Simulation summary

tetragonal Pt2Si / DFT-r2SCAN (remark: +1.71 eV on another face) / r2SCAN adsorption energy of O relative to that of OH: 1.08 eV